cubic Ag (#225), Cu on Ag's site at the 1/2⟨110⟩ edge dislocation, Burgers vector b = 1/2⟨110⟩, ξ = ⟨112⟩, glide on (111), linear defect density of 1 per 9.9 Å by PBEsol → nearest-neighbor distance of Cu at the dislocation core 2.65 Å, q_Löwdin(Cu) at the dislocation core 0.24 e, distance from the dislocation core center to the most stable site 5.5 Å, excess Voronoi volume of the lowest-energy site, evaluated in the undecorated dislocation core -2.0 %
dissociation of adsorbed CH₃CH₂CH₃ into CH₃CH₂CH₂* and H* on Si-terminated Mo₅Si₃(110) by harmonic transition-state theory on rev-vdW-DF2 (remark: this method missed its lab check on barriers) → log10(k1/s⁻¹), forward step, T = 200 °C 2.1, log10(k1/s⁻¹), forward step, T = 300 °C 3.7, log10(k1/s⁻¹), forward step, T = 400 °C 4.8, log10 of the reverse rate constant in s⁻¹ at 300 °C, per site at unit coverages 2.1, base-10 logarithm of the reactive sticking coefficient at 300 °C -8.7
bare Mo(110), ordered monolayer of the sulfonic acid C10H5F17O3S (R-SO3H → RSO3* + ½ H2, R = 1H,1H,2H,2H-perfluorodecyl), 3.58 molecules per nm², 1 per cell by r2SCAN+rVV10 on rev-vdW-DF2 geometries (remark: not checked against measurements) → ΔE_rxn per molecule (vs uncoated surface + gas, negative if favourable) -3.44 eV, work function of the bare surface 4.76 eV
tetragonal (P42/nmc) Hf0.5Zr0.5O2 with N on 3.12% of the anion sites and compensating vacancies on 1.56% of the O sites, clamped to the polar phase's (111) plane at 0% biaxial strain, in its own lowest orientation, one quasi-random Hf16Zr16O61N2 cell by r2SCAN+rVV10 → density 8.284 g/cm^3, effective frequency of the polar phonons 185 1/cm
Si interstitial in a-TaB₂, starting positions at the largest voids, after relaxation, mean over sites by RPBE on r2SCAN geometries (remark: not checked against measurements; a learned potential made the glass) → solution energy referenced to bulk Si 1.01 eV
tetragonal Ru₂Al₃ (#139), vacancy-mediated Ta diffusion, starting pair Ta_Ru–V_Ru, lowest pair with Ta at Al's site, elemental or spontaneous-vacancy rich limits, no competing compounds by r2SCAN (remark: this method missed its lab check; an upper bound; diffusion in real samples may be far faster) → activation energy of diffusion with equilibrium vacancies, Ru-rich 5.78 eV, activation energy of diffusion with equilibrium vacancies, Al-rich 3.87 eV
4H-SiC(112̄0) with 11.2 Cl per nm² adsorbed onto the initially bare surface, removal of one surface atom as SiCl3(g), simulation cell with a 1.07 nm² cross-section parallel to the surface by RPBE//r2SCAN+rVV10 (remark: not checked against measurements; a rebuilt layer, which a real surface needn't reach; an upper bound) → ΔE_rem (minimum over sites found, any ligands supplied by the surface) 1.64 eV
dimer-reconstructed Si(100)-(2×1) surface with each dimer atom capped by one F, etch step (*Si)CF3 + F(g) → *Si• + CF4(g) (F• breaking the last C-Si back bond, from the C side; once the site has reacted with 2 F2; C in place of the reacting Si atom), simulation cell with a 1.18 nm² cross-section parallel to the surface by r2SCAN+rVV10 → ΔZPE_ads (before reaction) 0 eV, ZPE(separated products) − ZPE(separated reactants) 0.07 eV
HfO₂ on SiO₂ (both amorphous), Hf atom (bonded to 5 O at 1.93 to 2.36 Å; 4.0 Å from the defect's centre; 0.7 Å into the amorphous HfO2 from the interface) at an O vacancy with added H (charge +3; 0.9 Å into the amorphous HfO2 from the interface) in a stack by r2SCAN ΔSCF on HSE06 geometries (remark: atoms' shifts narrowly missed their lab check; one small model of the interface; includes a wider rearrangement of the stack; atoms move off their sites; the passivant doesn't stay bonded at the defect; the frozen core made Hf's shifts 21% too large in test molecules) → Hf 4f core-level shift (CLS) referenced to the same atom in the defect-free cell 1.02 eV
Ru(0001) with a (2×2) O adlayer at quarter-monolayer coverage in hcp hollows, band of the symmetric C-H stretch of CH3 bonded to Ru (one mode per cell) at the reacting site after the step Pt(MeCp)Me3 → Pt(MeCp)Me2* + Me*, cell covering 1.0 square nanometres by r2SCAN+rVV10 (remark: such values missed their lab check in r2SCAN+rVV10; the product may have lower forms) → harmonic vibrational frequency 2989 1/cm, anharmonicity-corrected wavenumber (Morse model) 2856 1/cm, harmonic vibrational frequency upon H-to-D isotopic substitution 2137 1/cm
SiCl₃OH* on Si-terminated tetragonal WSi₂(112) with O* preadsorbed at 12.9 nm⁻², 1.24 nm² of surface per periodic cell by r2SCAN+rVV10//rev-vdW-DF2 (remark: the same calculation in rev-vdW-DF2 missed its lab check on clean surfaces; the surface itself rearranges; it may split as it lands; may include a further rebuilding of the surface; it binds differently on the clean surface) → change in adsorbate binding energy from the clean surface (positive = weakened, negative = strengthened) -0.56 eV
α-Al₂O₃, (Zn_Al–Hf_Al) defect complex, charge +1, spin 1/2, about C1 symmetry, nucleus: O with 3 Al at 1.82 to 1.94 Å and 1 Zn at 1.92 Å, 3.09 Å from the atom with the most spin by DD-PBE0 on HSE06 geometries (remark: HSE06, which gave the structure, may spread the hole too far) → isotropic ¹⁷O hyperfine constant A_iso -7.50 MHz, anisotropic ¹⁷O hyperfine coupling constant b (A∥ = a + 2b) -11.4 MHz, ¹⁷O quadrupolar coupling constant CQ 2.71 MHz, Voronoi atomic spin population ρ 0.063 electrons
near-interface N–H complex (N on the Si site) in Si₃N₄/Si(001), z = 4.3 Å into Si, with z = 0 at interface 1 by HISS (remark: one site in one model; the passivant doesn't stay bonded at the defect; not checked against measurements) → E(products) − E(reactants) for passivation by atom exchange with molecular H₂, with εF at silicon midgap -0.22 eV
unfunctionalized GaN(101̄0), ordered monolayer of the phosphonic acid C6H6F9O3P (R-PO(OH)2 → RPO3H* + H*, R = 1H,1H,2H,2H-perfluorohexyl, H* on a surface anion), 3.04 molecules/nm², 1 per cell by rev-vdW-DF2 (remark: this kind of calculation missed its lab check; protons moved, so the layer isn't quite the equation's product) → coating thickness t (highest atom of the surface before coating to highest atom of the monolayer, H ignored) 10.2 Å
amorphous In-Ga-O with In:Ga = 3:1, In atom (bonded to 5 O; 2.76 Å from the defect) at interstitial H (charge -1; as H on metal; nearest metals In at 1.8 Å, In at 2.1 Å, In at 2.8 Å, In at 2.9 Å and In at 3.5 Å) by r2SCAN (remark: not checked against measurements; a learned potential made the glass; usually not the lowest form at this charge; without the cell's charged background, about 0.2 eV higher per unit of positive charge; with the core hole its sign may differ) → initial-state In 1s binding energy relative to the average for indium in the defect-free film 0.32 eV, defect-induced initial-state shift in the In 1s binding energy of the same atom 0.05 eV
GaP (F-43m) at a substitutional Si doping level of 3.9×10²⁰ cm⁻³ (P-site dopant fraction x = 1.56%), neutral dopants in a periodic supercell, undoped r2SCAN lattice parameters, without SOC by LAK on r2SCAN geometries (remark: not checked against measurements) → doped-to-undoped band velocity ratio at the Fermi surface, corrected for supercell band folding 0.89, Bloch character of the unfolded band at the Fermi energy 74 %, Si-projected weight of the band at EF 6.8 %, projected weight of the undoped band on the atom to be replaced, at the Fermi surface 1.1 %